DFT results

HSE predicts that Mg₂ZnV₂O₈ (I4̄, tetragonal) has a formation energy of -2.4 eV per atom.
r²SCAN predicts that SmNiH4 (Cmcm) has a formation energy of -0.5 eV per atom.
r²SCAN gives Cd₃Ga₂Si₂As₂P₂S₄ (Pc, monoclinic) a formation energy of -0.6 eV per atom.
optB86b-vdW predicts that Ti3Nb3W2O16 (P-1) has a formation energy of -2.7 eV per atom.
r2SCAN+U gives VMoO5F (P21) a formation energy of -2.2 eV per atom.
r2SCAN+U gives Cu₄Co₃RhO₈ (R3̄m, rhombohedral) a formation energy of -1.0 eV per atom.
r2SCAN+U predicts that BaFe2O4 (P63) has a formation energy of -2.2 eV per atom.
r²SCAN gives Sc₂Ti₃O₉ (C2/c, monoclinic) a formation energy of -3.5 eV per atom.
r²SCAN predicts that TaV₂O₆N (Pa3̄, cubic) has a formation energy of -2.4 eV per atom.
r²SCAN predicts that CsAl(CN2)2 (Fdd2) (no spin) has a formation energy of -0.6 eV per atom.
r²SCAN predicts that Ba₂BiAlS₅ (Pnma, orthorhombic) has a formation energy of -1.7 eV per atom.
r²SCAN predicts that MgZnSb₄ (Pc, monoclinic) has a formation energy of -0.1 eV per atom.
HSE06+D3 predicts that rubidium superoxide (RbO₂) (Immm, orthorhombic) has a formation energy of -0.9 eV per atom. In experiments on RbO2 (tetragonal CaC2 type, I4/mmm), the formation enthalpy is -285 kJ/mol (298 K).
r²SCAN gives LiCuF₄ (I4/mcm, tetragonal) a formation energy of -2.1 eV per atom.
r²SCAN gives Mg₂GaAsN₄ (I4̄, tetragonal) a formation energy of -0.6 eV per atom.
r²SCAN predicts that LiLuF4 (Pbcn) has a formation energy of -3.9 eV per atom.
r2SCAN+rVV10 predicts that Li₂Cd₃GeTe₃Se₂S (Cm, monoclinic) has a formation energy of -0.7 eV per atom.
HSE predicts that alpha-tin(II) selenide has a formation energy of -0.4 eV per atom. As measured, it has a formation enthalpy of -88.7 kJ/mol, or -0.46 eV/atom (298.15 K).
r²SCAN predicts that Mo₂MnB₂ (P4/mbm, tetragonal) has a formation energy of -0.5 eV per atom.
r²SCAN predicts that CdZnGeSe₄ (I4̄, tetragonal) has a formation energy of -0.6 eV per atom.
r²SCAN predicts that BaSrHf₂O₆ (Pmn2₁, orthorhombic) has a formation energy of -3.6 eV per atom.
r²SCAN predicts that Sn₃Ge (Pmn2₁, orthorhombic) has a formation energy of 0.0 eV per atom.
LAK gives Gd₅Zn₂As₃O₅ (P3m1, trigonal) a formation energy of -2.4 eV per atom.
r2SCAN+rVV10 gives TlGaAl₂As₄ (Pmn2₁, orthorhombic) a formation energy of -0.4 eV per atom.